Computed values

We ran WC on a (101̄1)-oriented slab of Na₂Li₂PbSb₂ (thickness t ≈ 8 Å (ordered-cell indices), Ag substitution at the outermost Li sites) and found that its ionization potential (IP) is 3.74 eV. We ran GGA-PBEsol on a neutral tellurium vacancy defect (Vac(Te)) in a sheet of PtTeCl₂ (32 atoms per supercell) (remark: doubtful) and found that its ionization potential (IP) is 6.65 eV.